Relaxed structures from a DFT study of Co on Al's site in Al7BN8 (Cm)

They can include metastable forms and reference structures, such as a clean host or a free molecule. Learned potentials proposed many of the starting structures, and made any amorphous part.

A periodic cell (Al41B6CoN48, charge +4, atomic moments summing to 2.3 μB), relaxed in DD-RSH-CAM with forces of up to 0.21 eV/Å left:
96
Lattice="9.7657 0 0.0055 4.8829 -9.1373 0.0027 -0.0177 0 -10.5579" pbc="T T T"
N 8.003 -3.103 -10.533
Al 9.886 -3.078 -10.52
Al 5.061 -0.013 -10.527
Al 9.946 -6.128 -10.446
N 5.428 -7.667 -9.65
N 10.537 -7.652 -9.665
Al 12.375 -7.617 -9.663
Al 7.355 -1.564 -9.657
Co 7.258 -7.812 -9.649
N 8.198 -6.151 -9.563
Al 2.518 -4.624 -9.627
N 5.505 -4.566 -9.65
N 10.415 -4.579 -9.59
N 5.462 -1.572 -9.634
Al 2.458 -1.549 -9.649
N 10.358 -1.516 -9.636
Al 7.337 -4.406 -9.446
N 8.273 -6.8 -8.359
Al 10.071 -7.521 -7.922
Al 4.94 -4.569 -7.858
Al 9.784 -1.56 -7.869
Al 4.945 -7.613 -7.827
N 12.818 -7.484 -7.784
N 3.057 -4.715 -7.793
Al 9.848 -4.511 -7.823
N 7.883 -1.594 -7.804
Al 4.944 -1.496 -7.849
N 2.988 -1.409 -7.756
N 7.912 -4.22 -7.689
N 10.362 -9.078 -7.023
Al 12.233 -9.113 -6.984
N 5.564 -6.096 -7.018
B 12.247 -6.063 -6.971
N 10.645 -6.032 -6.995
Al 7.357 -5.837 -6.978
Al 2.485 -3.128 -6.963
N 5.681 -3.016 -7.01
B 7.335 -2.966 -6.976
N 10.427 -3.017 -6.964
N 0.852 -0.057 -6.999
B 2.289 -0.457 -6.792
N 2.935 -0.091 -5.451
N 12.74 -6.099 -5.392
N 7.843 -3.012 -5.383
Al 9.74 -9.136 -5.304
N 12.862 -9.135 -5.263
Al 4.859 -6.096 -5.296
N 8.011 -6.111 -5.313
Al 9.895 -6.096 -5.27
Al 4.985 -3.057 -5.269
Al 9.737 -3.05 -5.264
N 3.115 -3.083 -5.245
Al 0.068 -0.016 -5.242
Al 7.323 -7.617 -4.499
Al 12.226 -7.653 -4.377
N 5.471 -7.604 -4.387
N 10.334 -7.647 -4.361
Al 2.456 -4.565 -4.366
N 5.482 -4.601 -4.374
Al 7.354 -4.584 -4.439
Al 2.443 -1.635 -4.382
N 5.463 -1.493 -4.383
Al 7.374 -1.488 -4.394
N 10.342 -4.558 -4.346
N 10.35 -1.552 -4.339
Al 4.92 -7.673 -2.618
Al 9.818 -7.58 -2.592
N 7.868 -7.457 -2.598
N 7.867 -4.785 -2.565
Al 9.821 -4.617 -2.579
Al 4.896 -4.544 -2.619
Al 5.296 -1.496 -2.59
Al 9.788 -1.546 -2.575
N 12.781 -7.769 -2.518
N 2.991 -4.465 -2.507
N 2.861 -1.728 -2.495
N 7.853 -1.436 -2.522
B 7.189 -6.113 -2.246
N 5.744 -6.11 -1.812
Al 7.366 -9.095 -1.702
N 10.583 -9.087 -1.726
B 12.244 -9.118 -1.712
N 10.372 -6.103 -1.665
Al 12.241 -6.122 -1.691
B 2.412 -3.156 -1.679
N 5.51 -3.064 -1.725
Al 7.362 -3.117 -1.684
N 10.554 -3.081 -1.726
N 0.664 -0.03 -1.743
N 7.883 -0.044 -0.167
N 2.973 -3.082 -0.126
Al 5.03 -6.085 -0.016
N 12.941 -6.096 0.004
Al 4.865 -3.058 -0.001
Al 9.75 -0.065 -0.031
N 3.174 -0.044 0.002

A periodic cell (Al41B6CoN48, charge +3, atomic moments summing to 3 μB), relaxed in DD-RSH-CAM:
96
Lattice="9.7657 0 0.0055 4.8829 -9.1373 0.0027 -0.0177 0 -10.5579" pbc="T T T"
Al 5.069 -0.021 -10.552
Al 9.948 -6.126 -10.451
N 8.005 -3.099 -10.536
Al 9.89 -3.073 -10.532
Co 7.256 -7.798 -9.701
N 5.423 -7.668 -9.653
N 10.533 -7.655 -9.673
Al 12.371 -7.624 -9.672
Al 7.357 -1.564 -9.65
N 8.199 -6.145 -9.574
Al 2.525 -4.61 -9.637
N 5.506 -4.566 -9.642
N 10.42 -4.575 -9.594
N 5.466 -1.569 -9.63
Al 2.461 -1.54 -9.644
N 10.359 -1.513 -9.633
Al 7.34 -4.403 -9.449
N 8.263 -6.808 -8.372
Al 10.064 -7.527 -7.928
Al 4.942 -4.569 -7.852
Al 9.786 -1.562 -7.867
Al 4.95 -7.619 -7.825
N 12.82 -7.494 -7.789
N 3.057 -4.709 -7.791
Al 9.85 -4.51 -7.825
N 7.886 -1.597 -7.794
Al 4.945 -1.494 -7.847
N 7.915 -4.226 -7.688
N 2.989 -1.406 -7.75
N 10.362 -9.076 -7.02
Al 12.232 -9.119 -6.974
N 5.561 -6.1 -7.015
B 12.247 -6.056 -6.972
N 10.641 -6.035 -7
Al 7.357 -5.844 -6.983
Al 2.484 -3.118 -6.95
N 5.68 -3.017 -7.007
B 7.336 -2.965 -6.961
N 10.426 -3.019 -6.963
N 0.851 -0.059 -6.992
B 2.292 -0.454 -6.775
N 12.74 -6.096 -5.404
N 7.845 -3.004 -5.375
N 2.938 -0.086 -5.446
Al 4.86 -6.096 -5.29
N 8.01 -6.114 -5.317
Al 9.893 -6.095 -5.267
Al 4.989 -3.047 -5.256
Al 9.741 -3.043 -5.255
Al 4.864 -0.015 -5.294
N 7.975 -0.005 -5.254
N 3.115 -3.074 -5.239
Al 0.065 -0.027 -5.23
Al 7.328 -7.62 -4.487
Al 12.224 -7.651 -4.376
N 5.471 -7.606 -4.387
N 10.334 -7.646 -4.367
Al 2.467 -4.56 -4.363
N 5.492 -4.604 -4.377
Al 7.364 -4.582 -4.434
N 5.461 -1.499 -4.363
N 10.349 -4.558 -4.348
Al 2.464 -1.629 -4.314
N 10.363 -1.555 -4.337
Al 7.339 -1.485 -4.346
Al 4.91 -7.674 -2.614
Al 9.831 -7.608 -2.588
N 7.872 -7.462 -2.596
N 7.877 -4.783 -2.564
Al 9.831 -4.611 -2.575
Al 4.915 -4.541 -2.614
Al 4.946 -1.551 -2.584
Al 9.812 -1.54 -2.572
N 12.773 -7.76 -2.529
N 3.009 -4.459 -2.517
N 3.026 -1.674 -2.505
N 7.897 -1.424 -2.51
B 7.2 -6.119 -2.244
N 5.751 -6.114 -1.81
N 5.689 -0.013 -1.758
N 10.374 -6.11 -1.667
Al 12.244 -6.112 -1.707
B 2.439 -3.072 -1.715
N 5.527 -3.07 -1.722
Al 7.352 -3.081 -1.7
N 10.571 -3.071 -1.729
N 0.65 -0.015 -1.733
Al 2.472 -0.023 -1.749
B 7.329 -0.032 -1.738
N 7.869 -0.051 -0.16
N 2.984 -3.062 -0.122
Al 5.031 -6.078 -0.021
N 12.939 -6.093 0
Al 4.877 -3.056 -0.009
Al 9.733 -0.069 -0.037
N 3.17 -0.044 -0.012

A periodic cell (Al41B6CoN48, charge +2), relaxed in DD-RSH-CAM with forces of up to 0.16 eV/Å left:
96
Lattice="9.7657 0 0.0055 4.8829 -9.1373 0.0027 -0.0177 0 -10.5579" pbc="T T T"
Al 9.941 -9.109 -10.533
N 7.983 -9.04 -10.466
N 12.942 -6.089 -10.532
N 8.009 -3.043 -10.539
Al 9.888 -3.047 -10.53
N 10.464 -7.58 -9.678
Al 12.315 -7.587 -9.654
Co 7.419 -7.513 -9.724
N 5.619 -7.621 -9.644
Al 2.496 -4.606 -9.638
N 10.37 -4.596 -9.628
N 5.499 -4.528 -9.632
Al 7.363 -4.482 -9.607
Al 2.451 -1.472 -9.583
N 5.454 -1.528 -9.628
Al 7.36 -1.547 -9.645
N 10.358 -1.495 -9.609
N 8.025 -7.323 -8.161
Al 9.933 -7.561 -7.929
Al 4.948 -4.58 -7.855
Al 5.025 -7.633 -7.819
N 12.868 -7.521 -7.813
N 3.042 -4.72 -7.79
Al 9.833 -4.553 -7.85
N 7.912 -4.345 -7.787
N 7.881 -1.64 -7.792
Al 9.78 -1.58 -7.848
Al 4.951 -1.503 -7.836
N 2.997 -1.426 -7.717
N 10.384 -9.091 -7.018
Al 12.247 -9.128 -6.984
N 5.547 -6.095 -6.992
N 10.625 -6.078 -7.017
B 12.244 -6.068 -6.98
Al 7.36 -5.951 -7.013
N 10.415 -3.058 -6.975
N 5.687 -3.037 -7.009
B 7.327 -3.019 -6.999
N 0.847 -0.086 -6.967
Al 2.48 -3.13 -6.937
B 2.308 -0.436 -6.762
N 12.741 -6.104 -5.402
N 7.849 -3.048 -5.397
N 2.946 -0.082 -5.418
Al 4.869 -6.099 -5.275
N 8.019 -6.124 -5.312
Al 9.902 -6.104 -5.268
Al 9.744 -3.062 -5.259
Al 4.872 -0.017 -5.292
N 7.989 -0.012 -5.259
N 3.125 -3.072 -5.224
Al 5.007 -3.058 -5.247
Al 0.082 -0.027 -5.213
N 10.354 -7.656 -4.369
Al 12.24 -7.659 -4.368
N 5.485 -7.607 -4.369
Al 7.353 -7.601 -4.411
N 5.501 -4.608 -4.361
Al 7.379 -4.618 -4.386
N 10.369 -4.562 -4.352
N 5.478 -1.503 -4.358
Al 7.359 -1.501 -4.361
Al 2.485 -4.561 -4.344
Al 2.481 -1.618 -4.294
N 10.372 -1.568 -4.331
Al 4.944 -7.634 -2.591
Al 9.847 -7.601 -2.59
N 7.914 -7.483 -2.553
Al 9.848 -4.587 -2.575
Al 4.954 -4.548 -2.589
Al 4.969 -1.535 -2.571
Al 9.827 -1.519 -2.561
N 12.798 -7.753 -2.52
N 7.919 -4.725 -2.524
N 3.038 -4.432 -2.497
N 3.046 -1.64 -2.463
N 7.914 -1.394 -2.513
N 5.719 -6.097 -1.766
B 7.317 -6.107 -1.836
N 5.547 -9.136 -1.716
Al 7.37 -9.108 -1.717
N 10.593 -9.134 -1.734
N 10.438 -6.095 -1.717
Al 12.281 -6.097 -1.697
Al 7.378 -3.053 -1.704
B 2.45 -3.042 -1.691
N 5.544 -3.05 -1.709
N 10.594 -3.046 -1.72
B 7.354 -0.002 -1.735
N 7.876 -6.093 -0.172
N 2.976 -3.014 -0.087
N 7.9 -0.002 -0.126
Al 9.835 -6.095 0.002
Al 5.057 -6.047 -0.009
Al 4.876 -3.031 0.001
Al 0.024 -0.026 -0.014

A periodic cell (Al41B6CoN48, atomic moments summing to 3.7 μB), relaxed in DD-RSH-CAM:
96
Lattice="9.7657 0 0.0055 4.8829 -9.1373 0.0027 -0.0177 0 -10.5579" pbc="T T T"
N 3.162 -0.03 -10.552
Al 4.996 -6.084 -10.54
N 12.885 -6.09 -10.534
N 8.013 -3.045 -10.536
Al 9.89 -3.045 -10.534
Al 5.028 -0.007 -10.541
Al 7.366 -4.532 -9.651
N 5.448 -7.628 -9.627
Co 7.388 -7.638 -9.627
N 10.364 -7.588 -9.63
Al 12.255 -7.58 -9.64
Al 2.482 -4.604 -9.649
N 10.367 -4.596 -9.635
N 5.486 -4.542 -9.636
N 5.496 -1.554 -9.633
Al 7.373 -1.561 -9.644
Al 2.488 -1.493 -9.645
N 10.373 -1.495 -9.632
Al 4.953 -4.585 -7.856
Al 9.834 -4.562 -7.856
Al 4.953 -1.517 -7.856
Al 9.839 -1.539 -7.852
Al 4.943 -7.604 -7.844
Al 9.843 -7.636 -7.844
N 12.792 -7.489 -7.789
N 3.032 -4.708 -7.8
N 7.917 -4.455 -7.804
N 7.918 -1.66 -7.795
N 3.035 -1.402 -7.797
N 7.919 -7.782 -7.739
N 5.541 -6.093 -6.99
Al 7.378 -6.097 -6.972
N 10.588 -6.094 -7.011
B 12.218 -6.094 -6.993
Al 2.498 -3.052 -6.982
N 10.425 -3.052 -6.993
N 5.71 -3.049 -7.014
B 7.335 -3.044 -6.995
N 0.822 -0.004 -7.012
B 2.456 -0.002 -6.986
N 5.544 -0.01 -6.99
Al 7.381 -0.007 -6.976
N 12.744 -6.095 -5.399
N 7.862 -3.049 -5.408
N 2.977 -0.012 -5.389
Al 4.876 -6.094 -5.275
N 8.018 -6.094 -5.252
Al 9.896 -6.094 -5.253
N 3.136 -3.051 -5.258
Al 5.013 -3.049 -5.258
Al 9.761 -3.05 -5.279
Al 0.132 -0.005 -5.256
Al 4.876 -0.007 -5.275
N 8.02 -0.004 -5.254
Al 12.26 -7.653 -4.364
N 5.495 -7.592 -4.356
Al 7.376 -7.585 -4.364
N 10.378 -7.643 -4.356
N 5.495 -4.595 -4.358
Al 7.375 -4.603 -4.37
Al 2.495 -4.538 -4.369
N 10.38 -4.545 -4.356
Al 2.493 -1.566 -4.365
N 10.377 -1.554 -4.352
N 5.498 -1.503 -4.356
Al 7.378 -1.492 -4.366
Al 4.963 -7.628 -2.577
Al 9.843 -7.605 -2.577
Al 4.961 -4.556 -2.579
Al 9.843 -4.581 -2.579
Al 4.96 -1.537 -2.578
Al 9.846 -1.511 -2.573
N 12.809 -7.748 -2.516
N 7.924 -7.486 -2.521
N 7.925 -4.69 -2.53
N 3.043 -4.442 -2.523
N 3.04 -1.66 -2.52
N 7.927 -1.392 -2.518
N 5.712 -6.089 -1.739
B 7.344 -6.084 -1.725
N 10.434 -6.093 -1.719
Al 12.271 -6.093 -1.701
B 2.461 -3.046 -1.721
N 5.55 -3.045 -1.714
Al 7.389 -3.045 -1.703
N 10.599 -3.047 -1.732
N 0.67 0 -1.713
Al 2.509 -0.002 -1.705
N 5.723 -0.001 -1.742
B 7.347 -0.001 -1.726
N 7.869 -6.066 -0.174
N 2.986 -3.051 -0.126
N 7.866 -0.002 -0.122
Al 4.883 -9.136 0.002
Al 9.771 -6.091 -0.006
Al 4.885 -3.045 0

A periodic cell (Al41B6CoN48, charge -1, atomic moments summing to 2.8 μB), relaxed in DD-RSH-CAM with forces of up to 0.13 eV/Å left:
96
Lattice="9.7657 0 0.0055 4.8829 -9.1373 0.0027 -0.0177 0 -10.5579" pbc="T T T"
Al 4.989 -6.099 -10.533
N 12.87 -6.082 -10.542
N 8.014 -3.029 -10.537
Al 9.889 -3.047 -10.532
Al 5.011 -0.011 -10.54
Al 2.477 -4.606 -9.653
Al 7.371 -4.538 -9.673
Al 2.497 -1.487 -9.658
N 5.339 -7.64 -9.629
Co 7.376 -7.638 -9.619
N 10.368 -7.59 -9.628
Al 12.268 -7.58 -9.643
N 10.366 -4.596 -9.632
N 5.485 -4.545 -9.638
N 5.504 -1.559 -9.629
Al 7.373 -1.555 -9.647
N 10.376 -1.5 -9.635
Al 4.939 -7.604 -7.856
Al 4.957 -4.59 -7.861
Al 9.832 -4.565 -7.858
Al 4.954 -1.519 -7.858
Al 9.851 -1.531 -7.855
Al 9.827 -7.644 -7.839
N 12.778 -7.482 -7.773
N 3.034 -4.708 -7.802
N 7.914 -4.452 -7.804
N 7.927 -1.655 -7.798
N 3.042 -1.406 -7.798
N 7.951 -7.781 -7.638
N 5.709 -9.135 -7.004
B 7.358 -9.106 -6.968
N 5.542 -6.095 -6.99
Al 7.385 -6.116 -6.965
N 10.587 -6.093 -7.009
B 12.214 -6.104 -6.994
Al 2.502 -3.05 -6.989
N 5.712 -3.053 -7.016
B 7.341 -3.052 -7.003
N 10.427 -3.052 -6.996
N 5.552 -0.02 -6.984
Al 7.383 -0.006 -6.973
N 12.747 -6.096 -5.394
N 7.865 -3.045 -5.413
N 2.979 -0.021 -5.354
Al 4.88 -6.095 -5.278
Al 9.891 -6.095 -5.255
N 3.137 -3.055 -5.263
Al 9.763 -3.051 -5.283
Al 5.014 -3.048 -5.262
Al 0.137 -0.003 -5.257
Al 4.874 -0.007 -5.274
N 8.015 -6.081 -5.235
N 8.023 -0.004 -5.25
Al 12.261 -7.652 -4.362
N 5.497 -7.591 -4.353
Al 7.381 -7.58 -4.353
N 10.38 -7.643 -4.356
N 5.49 -4.593 -4.358
Al 7.371 -4.593 -4.372
Al 2.496 -4.54 -4.372
N 10.383 -4.545 -4.359
Al 2.49 -1.574 -4.362
N 10.373 -1.557 -4.353
N 5.5 -1.506 -4.353
Al 7.379 -1.492 -4.367
Al 4.969 -7.625 -2.57
Al 9.839 -7.606 -2.574
N 7.925 -4.661 -2.552
Al 4.961 -4.556 -2.575
Al 9.838 -4.579 -2.581
Al 4.953 -1.536 -2.574
Al 9.845 -1.513 -2.572
N 12.813 -7.744 -2.518
N 7.927 -7.485 -2.52
N 3.044 -4.446 -2.53
N 3.035 -1.677 -2.534
N 7.927 -1.392 -2.524
N 5.711 -6.084 -1.736
B 7.357 -6.06 -1.702
N 10.436 -6.092 -1.728
Al 12.269 -6.092 -1.703
B 2.464 -3.048 -1.721
N 5.55 -3.043 -1.713
Al 7.391 -3.038 -1.702
N 10.6 -3.049 -1.733
N 0.671 -0.004 -1.72
Al 2.516 -0.008 -1.696
N 5.726 -0.002 -1.747
B 7.344 -0.003 -1.721
N 7.896 -5.985 -0.218
N 2.985 -3.067 -0.13
N 7.857 -0.01 -0.137
Al 14.644 -9.134 0.007
Al 9.755 -6.093 -0.011
Al 4.882 -3.046 0.003
N 3.201 -0.098 -0.035

A periodic cell (Al41B6CoN48, charge -2, atomic moments summing to 2.4 μB), relaxed in DD-RSH-CAM with forces of up to 0.18 eV/Å left:
96
Lattice="9.7657 0 0.0055 4.8829 -9.1373 0.0027 -0.0177 0 -10.5579" pbc="T T T"
Al -0.008 0 -10.554
Al 5.012 -6.105 -10.53
N 12.879 -6.082 -10.544
N 8 -3.063 -10.52
Al 9.871 -3.057 -10.525
Al 4.867 -3.05 -10.548
Al 4.995 -0.002 -10.529
N 5.344 -7.647 -9.636
N 10.387 -7.595 -9.629
Al 12.286 -7.586 -9.641
Al 2.48 -4.607 -9.649
Al 7.386 -4.636 -9.626
N 10.367 -4.599 -9.629
N 5.481 -4.544 -9.639
N 5.501 -1.556 -9.63
Al 7.374 -1.569 -9.641
Al 2.496 -1.464 -9.65
N 10.374 -1.511 -9.634
Co 7.451 -7.487 -9.537
Al 4.965 -7.602 -7.865
Al 4.964 -4.59 -7.863
Al 9.806 -4.563 -7.855
Al 4.951 -1.516 -7.856
Al 9.847 -1.53 -7.852
Al 9.81 -7.645 -7.847
N 12.789 -7.479 -7.766
N 3.032 -4.714 -7.796
N 7.929 -1.623 -7.796
N 3.045 -1.445 -7.795
N 7.906 -4.336 -7.745
N 7.959 -7.873 -7.588
Al 7.396 -6.123 -7.091
Al 12.267 -9.134 -6.97
N 5.54 -6.092 -6.99
N 10.59 -6.095 -7.011
B 12.217 -6.109 -7.004
Al 2.496 -3.066 -6.986
N 10.423 -3.051 -6.988
N 5.702 -3.04 -7.009
B 7.351 -3.034 -6.998
N 0.821 -0.011 -6.995
B 2.477 -0.005 -6.955
N 5.555 -0.018 -6.98
N 12.747 -6.098 -5.392
N 7.86 -3.02 -5.398
Al 4.884 -6.096 -5.286
N 8.005 -6.081 -5.292
Al 9.875 -6.097 -5.269
N 3.13 -3.058 -5.255
Al 5.007 -3.042 -5.261
Al 9.756 -3.049 -5.277
Al 0.13 -0.007 -5.253
N 2.976 -0.049 -5.341
Al 4.87 -0.007 -5.274
N 8.017 -0.001 -5.241
N 5.499 -7.592 -4.362
Al 7.385 -7.581 -4.392
N 10.382 -7.639 -4.363
Al 12.261 -7.648 -4.359
N 5.489 -4.59 -4.368
Al 7.372 -4.592 -4.411
N 10.382 -4.551 -4.364
Al 2.494 -4.547 -4.37
Al 7.374 -1.49 -4.353
Al 2.485 -1.582 -4.343
N 10.369 -1.558 -4.342
N 5.492 -1.503 -4.344
Al 4.972 -7.624 -2.578
Al 9.838 -7.605 -2.582
N 7.929 -7.498 -2.563
N 7.924 -4.652 -2.595
Al 4.962 -4.555 -2.584
Al 9.834 -4.584 -2.585
Al 4.95 -1.536 -2.564
Al 9.841 -1.514 -2.563
N 12.816 -7.746 -2.516
N 3.045 -4.448 -2.529
N 3.031 -1.674 -2.514
N 7.923 -1.396 -2.511
N 5.705 -6.082 -1.755
B 7.362 -6.061 -1.75
Al 7.393 -9.122 -1.68
N 10.44 -6.094 -1.731
Al 12.271 -6.094 -1.702
Al 7.39 -3.059 -1.691
N 10.593 -3.053 -1.727
B 2.463 -3.041 -1.711
N 5.547 -3.047 -1.711
N 0.667 -0.002 -1.722
N 5.72 0 -1.739
B 7.343 -0.013 -1.71
N 7.912 -5.974 -0.332
N 2.981 -3.058 -0.129
N 7.864 -0.019 -0.141
Al 9.744 -6.101 -0.005
N 3.178 -0.047 -0.012

A periodic cell (Al41B6CoN48, charge -3, atomic moments summing to 1.5 μB), relaxed in DD-RSH-CAM with forces of up to 0.13 eV/Å left:
96
Lattice="9.7657 0 0.0055 4.8829 -9.1373 0.0027 -0.0177 0 -10.5579" pbc="T T T"
Al 4.892 -9.127 -10.545
Al 9.877 -9.135 -10.522
Al 5.043 -6.112 -10.528
Al 9.691 -6.112 -10.528
N 12.895 -6.072 -10.545
N 8.004 -3.062 -10.519
Al 9.877 -3.057 -10.519
Al 4.868 -3.046 -10.543
Al 2.484 -4.606 -9.65
N 5.323 -7.646 -9.632
N 10.427 -7.609 -9.635
Al 12.322 -7.585 -9.639
Al 7.396 -4.656 -9.623
N 10.378 -4.594 -9.633
N 5.486 -4.54 -9.639
N 5.508 -1.556 -9.627
Al 7.378 -1.569 -9.643
N 10.379 -1.507 -9.632
Al 2.501 -1.428 -9.641
Co 7.563 -7.316 -9.442
Al 4.998 -7.611 -7.868
Al 9.77 -7.626 -7.869
Al 4.976 -4.589 -7.862
Al 9.78 -4.591 -7.871
Al 4.949 -1.509 -7.857
Al 9.843 -1.541 -7.854
N 12.805 -7.471 -7.754
N 3.044 -4.72 -7.795
N 7.927 -1.604 -7.797
N 3.043 -1.46 -7.785
N 7.888 -4.299 -7.734
N 7.952 -7.917 -7.515
Al 7.414 -6.139 -7.13
Al 12.262 -9.116 -6.971
N 5.551 -6.092 -6.989
N 10.6 -6.098 -7.007
B 12.221 -6.113 -7.006
Al 2.492 -3.08 -6.987
N 10.417 -3.069 -6.993
N 5.691 -3.028 -7.004
B 7.346 -3.023 -7.001
N 0.814 -0.033 -6.984
N 5.551 -0.008 -6.985
B 2.473 -0.023 -6.935
N 12.756 -6.098 -5.381
N 7.859 -3.008 -5.396
Al 4.891 -6.097 -5.29
N 8.005 -6.077 -5.303
Al 9.875 -6.099 -5.275
Al 9.754 -3.057 -5.28
Al 4.998 -3.04 -5.26
N 2.973 -0.071 -5.309
Al 0.125 -0.012 -5.25
Al 4.863 -0.004 -5.28
N 3.121 -3.063 -5.249
N 8.012 0 -5.236
N 5.498 -7.595 -4.364
Al 7.387 -7.584 -4.404
N 10.38 -7.639 -4.36
Al 12.259 -7.644 -4.356
Al 2.493 -4.554 -4.364
N 5.486 -4.587 -4.37
Al 7.37 -4.586 -4.431
N 10.383 -4.555 -4.359
Al 2.481 -1.59 -4.324
N 10.363 -1.567 -4.34
N 5.49 -1.501 -4.343
Al 7.371 -1.488 -4.347
Al 4.97 -7.622 -2.579
Al 9.836 -7.601 -2.576
N 7.93 -7.489 -2.579
Al 4.957 -4.553 -2.584
N 7.921 -4.634 -2.626
Al 9.829 -4.588 -2.577
Al 4.944 -1.531 -2.559
Al 9.842 -1.513 -2.558
N 12.815 -7.743 -2.517
N 3.042 -4.446 -2.526
N 3.028 -1.675 -2.505
N 7.925 -1.396 -2.507
N 5.699 -6.079 -1.771
B 7.358 -6.044 -1.768
N 5.554 -9.136 -1.722
Al 7.399 -9.096 -1.66
N 10.437 -6.096 -1.716
Al 12.268 -6.093 -1.69
Al 7.391 -3.063 -1.69
N 10.591 -3.051 -1.724
B 2.464 -3.034 -1.698
N 5.546 -3.045 -1.71
N 5.725 0 -1.741
B 7.346 -0.015 -1.704
N 7.905 -5.925 -0.387
N 2.985 -3.053 -0.124
N 7.876 -0.026 -0.148
N 3.198 -0.048 -0.015

A periodic cell (Al41B6CoN48, charge -4), relaxed in DD-RSH-CAM with forces of up to 0.11 eV/Å left:
96
Lattice="9.7657 0 0.0055 4.8829 -9.1373 0.0027 -0.0177 0 -10.5579" pbc="T T T"
Al 9.893 -9.129 -10.518
Al 5.055 -6.115 -10.53
Al 4.867 -3.055 -10.545
N 7.999 -3.092 -10.509
Al 9.87 -3.077 -10.517
Al 9.644 -6.171 -10.438
N 10.547 -7.654 -9.652
Al 2.481 -4.608 -9.652
N 5.246 -7.667 -9.633
Al 12.408 -7.596 -9.643
Al 7.401 -4.72 -9.57
N 10.388 -4.597 -9.638
N 5.478 -4.542 -9.636
N 5.499 -1.566 -9.633
Al 7.371 -1.589 -9.645
N 10.379 -1.522 -9.636
Al 2.502 -1.419 -9.646
Co 7.646 -7.161 -9.369
Al 9.701 -7.576 -7.96
Al 5.004 -7.609 -7.857
Al 4.969 -4.579 -7.861
Al 9.734 -4.625 -7.89
Al 4.931 -1.491 -7.861
Al 9.822 -1.549 -7.857
N 3.04 -4.711 -7.798
N 7.91 -1.567 -7.801
N 3.026 -1.474 -7.796
N 12.816 -7.45 -7.729
N 7.861 -4.225 -7.699
N 7.881 -7.947 -7.555
Al 7.419 -6.117 -7.209
N 10.402 -9.112 -7.003
Al 12.232 -9.085 -6.981
N 5.546 -6.08 -6.987
N 10.608 -6.101 -7.008
B 12.21 -6.122 -7.014
Al 2.471 -3.087 -6.998
N 10.396 -3.084 -7.003
N 5.668 -3.008 -6.999
B 7.329 -2.996 -6.986
N 0.785 -0.047 -6.983
B 2.443 -0.024 -6.949
N 12.751 -6.096 -5.361
N 7.845 -2.995 -5.378
Al 9.733 -9.131 -5.296
Al 4.883 -6.095 -5.293
N 7.999 -6.08 -5.332
Al 9.867 -6.104 -5.29
N 3.1 -3.064 -5.252
Al 9.74 -3.063 -5.288
Al 4.978 -3.035 -5.263
N 2.961 -0.07 -5.321
Al 0.101 -0.019 -5.254
N 7.987 0 -5.236
N 5.486 -7.601 -4.373
Al 7.376 -7.582 -4.428
N 10.369 -7.639 -4.357
Al 2.478 -4.555 -4.362
N 5.478 -4.582 -4.373
Al 7.366 -4.594 -4.444
N 10.368 -4.56 -4.357
Al 12.248 -7.642 -4.349
Al 2.469 -1.585 -4.332
N 10.351 -1.571 -4.342
N 5.47 -1.496 -4.345
Al 7.352 -1.486 -4.343
Al 4.957 -7.63 -2.586
Al 9.827 -7.605 -2.567
N 7.919 -7.506 -2.6
N 7.912 -4.651 -2.632
Al 4.943 -4.565 -2.588
Al 9.818 -4.611 -2.565
Al 4.935 -1.537 -2.559
Al 9.834 -1.528 -2.56
N 12.808 -7.745 -2.518
N 3.027 -4.448 -2.527
N 3.019 -1.677 -2.508
N 7.916 -1.416 -2.51
N 5.681 -6.091 -1.784
B 7.345 -6.056 -1.774
Al 7.403 -9.091 -1.653
N 10.415 -6.109 -1.687
Al 12.247 -6.1 -1.678
N 5.54 -3.056 -1.718
Al 7.386 -3.091 -1.679
N 10.583 -3.06 -1.726
B 2.461 -3.037 -1.698
N 0.672 -0.009 -1.734
N 5.721 -0.017 -1.746
B 7.344 -0.045 -1.693
N 7.854 -5.97 -0.4
N 7.889 -0.066 -0.176
N 2.985 -3.045 -0.134
N 12.929 -6.058 0.004
Al 0.025 -0.017 -0.001
N 3.203 -0.01 0.002
